First-principles data

Li2BaSiO4 in No. 121, -1% biaxial strain parallel to (100) by evGW@r2SCAN -> computed band gap 7.86 eV